AlN in the B4 (wurtzite) structure, fully relaxed cell by r²SCAN+rVV10 (remark: this method missed its lab check) -> optical permittivity perpendicular to c 4.19, optical permittivity along c 4.38
wurtzite AlN with Y on 33.3% of the cation sites, (0001) film at 0% biaxial strain, one quasi-random Al32Y16N48 cell by r²SCAN (remark: the same calculation in r2SCAN+rVV10 missed its lab check) -> optical permittivity perpendicular to c 5.15, optical permittivity along c 5.22
wurtzite AlN with 16.7% In on the cation sublattice, (0001) film, +2% biaxial strain, one Al40In8N48 SQS by PBEsol (remark: the same calculation in r2SCAN+rVV10 missed its lab check) -> optical permittivity perpendicular to c 5.07, optical permittivity along c 5.27
wurtzite AlN co-doped with Zn (16.7% of cation sites) and Ti (16.7% of cation sites), (0001) film, -1% biaxial strain, one Al32Zn8Ti8N48 SQS by LDA (remark: the same calculation in r2SCAN+rVV10 missed its lab check) -> optical permittivity perpendicular to c 5.73, optical permittivity along c 6.10
wurtzite Al0.67Sc0.33N with Mg on 8.33% of the cation sites and Si on 8.33% of the cation sites, stress-free, one quasi-random Al24Sc16Si4Mg4N48 cell by r²SCAN (remark: the same calculation in r2SCAN+rVV10 missed its lab check) -> optical permittivity perpendicular to c 4.97, optical permittivity along c 5.22
wurtzite GaN with Mg on 6.25% of the cation sites and compensating vacancies on 2.08% of the N sites, stress-free, one quasi-random Ga45Mg3N47 cell by HSE06 (remark: the same calculation in r2SCAN+rVV10 missed its lab check) -> optical permittivity perpendicular to c 5.08, optical permittivity along c 5.27
wurtzite AlN co-doped with Ca (16.7% of cation sites) and Zr (16.7% of cation sites), (0001) film, +3% biaxial strain, one Al32Ca8Zr8N48 SQS by r²SCAN+rVV10 (remark: this method missed its lab check) -> optical permittivity perpendicular to c 5.17, optical permittivity along c 5.34
wurtzite GaN co-doped with Zn (8.33% of cation sites) and Ge (8.33% of cation sites), cell and ions relaxed to zero stress, single Ga40Zn4Ge4N48 SQS cell by HSE06 (remark: the same calculation in r2SCAN+rVV10 missed its lab check) -> optical permittivity perpendicular to c 5.15, optical permittivity along c 5.31
wurtzite GaN co-doped with Sr (25% of cation sites) and Ge (25% of cation sites), cell and ions relaxed to zero stress, single Ga24Sr12Ge12N48 SQS cell by r²SCAN+rVV10 (remark: this method missed its lab check; the gap is narrow, which makes responses unsure) -> optical permittivity perpendicular to c 6.01, optical permittivity along c 6.03
wurtzite GaN co-doped with Mg (8.33% of cation sites) and Nb (4.17% of cation sites), cell and ions relaxed to zero stress, single Ga42Mg4Nb2N48 SQS cell by r²SCAN (remark: the same calculation in r2SCAN+rVV10 missed its lab check) -> optical permittivity perpendicular to c 5.49, optical permittivity along c 5.68
wurtzite Al0.67Sc0.33N co-doped with Ca (2.08% of cation sites) and Ti (2.08% of cation sites), cell and ions relaxed to zero stress, single Al30Sc16TiCaN48 SQS cell by LDA (remark: the same calculation in r2SCAN+rVV10 missed its lab check) -> optical permittivity perpendicular to c 5.49, optical permittivity along c 5.82
wurtzite GaN with 4.17% B on the cation sublattice, (0001) film, -2% biaxial strain, one Ga46B2N48 SQS by r²SCAN (remark: the same calculation in r2SCAN+rVV10 missed its lab check) -> optical permittivity perpendicular to c 5.22, optical permittivity along c 5.57
wurtzite Al0.75Sc0.25N with 8.33% B on the cation sublattice, (0001) film, +2% biaxial strain, one Al32Sc12B4N48 SQS by r²SCAN+rVV10 (remark: this method missed its lab check) -> optical permittivity perpendicular to c 4.92, optical permittivity along c 5.12
wurtzite Al0.67Sc0.33N with B on 4.17% of the cation sites, stress-free, one quasi-random Al30Sc16B2N48 cell by r²SCAN+rVV10 (remark: this method missed its lab check) -> optical permittivity perpendicular to c 5.05, optical permittivity along c 5.30
wurtzite-type Al0.75Sc0.25N containing Zr at 6.25% of cation sites and charge-balancing cation vacancies at 2.08% of cation sites, cell and ions relaxed to zero stress, single Al32Sc12Zr3N48 SQS cell by HSE06 (remark: the same calculation in r2SCAN+rVV10 missed its lab check) -> optical permittivity perpendicular to c 4.80, optical permittivity along c 5.05
wurtzite AlN co-doped with Ca (16.7% of cation sites) and Ge (16.7% of cation sites), cell and ions relaxed to zero stress, single Al32Ca8Ge8N48 SQS cell by HSE06 (remark: the same calculation in r2SCAN+rVV10 missed its lab check) -> optical permittivity perpendicular to c 4.51, optical permittivity along c 4.62